{"formula": "Hf5C4N", "sg": "C2/m, #12", "xc": "DFT-LDA", "near-Fermi-level density of states (DOS, window half-width ≈ 0.4 eV) [states/eV per atom]": 0.162}
{"formula": "YRhPt", "sg": "Imma, #74", "case": "neutral Rh(Pt), 36 atoms/cell", "xc": "BEEF-vdW", "near-Fermi-level density of states (DOS, window half-width ≈ 0.4 eV) [states/eV per atom]": 0.752}
{"formula": "V6IrGa", "sg": "Pm-3", "xc": "GGA-PBEsol", "near-Fermi-level density of states (DOS, window half-width ≈ 0.4 eV) [states/eV per atom]": 0.979}
{"formula": "Pd3NiSi4", "sg": "Pm", "case": "neutral Si vacancy (site 3 of 4), 32-atom cell", "xc": "r2SCAN+SOC", "near-Fermi-level density of states (DOS, window half-width ≈ 0.4 eV) [states/eV per atom]": 0.243}
{"formula": "Zr3TiN4", "sg": "Cmmm, #65", "case": "neutral N(i), 32 atoms/cell", "xc": "DFT-LDA", "near-Fermi-level density of states (DOS, window half-width ≈ 0.4 eV) [states/eV per atom]": 0.336}
{"formula": "Ni5GeAs", "sg": "P4/mmm, #123", "case": "neutral As(i), 28 atoms/cell", "xc": "r²SCAN", "near-Fermi-level density of states (DOS, window half-width ≈ 0.4 eV) [states/eV per atom]": 0.616}
{"formula": "hexagonal Y3Ge5", "sg": "P-62c, #190", "xc": "optB88-vdW", "near-Fermi-level density of states (DOS, window half-width ≈ 0.4 eV) [states/eV per atom]": 0.317}
{"formula": "PdF5", "sg": "C2/c", "case": "neutral F vacancy (site 2 of 3), 36-atom cell", "xc": "HISS", "near-Fermi-level density of states (DOS, window half-width ≈ 0.4 eV) [states/eV per atom]": 0.423}
{"formula": "Cr3Ni5", "sg": "Cmmm, #65", "case": "neutral V(Cr) (next to 2 Cr and 10 Ni), 32 atoms/cell", "xc": "r2SCAN+rVV10", "near-Fermi-level density of states (DOS, window half-width ≈ 0.4 eV) [states/eV per atom]": 1.045, "spin polarization around the Fermi energy [%]": 39.73, "net magnetic moment of the simulation cell (spin only) [μB]": 34.73, "maximum spin magnetic moment on a single atom [μB]": 2.616}
{"formula": "FeTeSe", "sg": "P2/m", "xc": "GGA-PBEsol", "near-Fermi-level density of states (DOS, window half-width ≈ 0.4 eV) [states/eV per atom]": 0.429}
{"formula": "LaIrSn", "sg": "P31m, #157", "case": "As(Sn), sublattice concentration 1/9", "xc": "HSE", "near-Fermi-level density of states (DOS, window half-width ≈ 0.4 eV) [states/eV per atom]": 0.430}
{"formula": "1T-NbS2", "sg": "P-3m1, #164", "case": "O(S), sublattice concentration 1/18", "xc": "DFT-LDA", "near-Fermi-level density of states (DOS, window half-width ≈ 0.4 eV) [states/eV per atom]": 0.489}
{"formula": "V3Cu2", "sg": "I4/mmm, #139", "xc": "DFT-LDA", "near-Fermi-level density of states (DOS, window half-width ≈ 0.4 eV) [states/eV per atom]": 0.795}
{"formula": "BaPd4B", "sg": "Pnma, #62", "case": "Ag(Pd) (11-fold site), sublattice concentration 1/16", "xc": "HSE03", "near-Fermi-level density of states (DOS, window half-width ≈ 0.4 eV) [states/eV per atom]": 0.255}
{"formula": "Zr5Ti3Co2Ag6", "sg": "I4mm, #107", "xc": "r²SCAN", "near-Fermi-level density of states (DOS, window half-width ≈ 0.4 eV) [states/eV per atom]": 0.897, "spin polarization around the Fermi energy [%]": 19.42, "maximum spin magnetic moment on a single atom [μB]": 1.428, "ΔE_mix vs. P4/mmm Ti4CoAg3 and P4/mmm Zr4CoAg3 [meV/atom]": 2.354}
{"formula": "ScZr2InN", "sg": "P4/mmm, #123", "xc": "TM", "near-Fermi-level density of states (DOS, window half-width ≈ 0.4 eV) [states/eV per atom]": 0.658}
{"formula": "GdTe3", "case": "I substituting for Te (6-fold site) in a sheet, 1 in 24", "xc": "r²SCAN", "near-Fermi-level density of states (DOS, window half-width ≈ 0.4 eV) [states/eV per atom]": 0.240, "net magnetic moment of the simulation cell (spin only) [μB]": 55.73, "maximum spin magnetic moment on a single atom [μB]": 7.082}
{"formula": "CoNi3Cu4", "sg": "P4mm, #99", "case": "Cd(Cu) (site 2 of 3), sublattice concentration 1/16", "xc": "rVV10", "near-Fermi-level density of states (DOS, window half-width ≈ 0.4 eV) [states/eV per atom]": 0.881, "spin polarization around the Fermi energy [%]": -52.21, "net magnetic moment of the simulation cell (spin only) [μB]": 11.78, "maximum spin magnetic moment on a single atom [μB]": 1.598}
{"formula": "SrZn2Al6", "sg": "P4/mmm, #123", "case": "La(Sr), sublattice concentration 1/4", "xc": "optB88-vdW", "remark": "doubtful", "near-Fermi-level density of states (DOS, window half-width ≈ 0.4 eV) [states/eV per atom]": 0.420}
{"formula": "Hf3ZrCo2", "sg": "Pmc21", "xc": "HSE", "near-Fermi-level density of states (DOS, window half-width ≈ 0.4 eV) [states/eV per atom]": 0.529}
{"formula": "MoV3S8", "sg": "P1, #1", "case": "As(S) (site 5 of 8), sublattice concentration 1/16", "xc": "optPBE-vdW", "near-Fermi-level density of states (DOS, window half-width ≈ 0.4 eV) [states/eV per atom]": 0.576, "spin polarization around the Fermi energy [%]": 0.51, "net magnetic moment of the simulation cell (spin only) [μB]": 3.6, "maximum spin magnetic moment on a single atom [μB]": 0.898}
{"formula": "Au4InSi", "sg": "P-1", "case": "neutral Au vacancy (site 4 of 4), 36-atom cell", "xc": "r²SCAN", "near-Fermi-level density of states (DOS, window half-width ≈ 0.4 eV) [states/eV per atom]": 0.301}
{"formula": "PdNiGe", "sg": "P4/nmm", "case": "Ga substituting for Ni, 1 in 8", "xc": "GGA-PBEsol", "near-Fermi-level density of states (DOS, window half-width ≈ 0.4 eV) [states/eV per atom]": 0.417}
{"formula": "CaZn4Al2", "sg": "I4/mmm, #139", "case": "Cd(Al), sublattice concentration 1/8", "xc": "HISS", "near-Fermi-level density of states (DOS, window half-width ≈ 0.4 eV) [states/eV per atom]": 0.305}